[optPBE-vdW] GaCl2I (space group C2/m), at 6 GPa: lowest zone-centre optic mode frequency (negative when imaginary) = -32.23 cm⁻¹
[HSEsol] TaTi₂SiC₄ (space group P3m1): lowest zone-centre optic mode frequency (negative when imaginary) = 82.31 cm⁻¹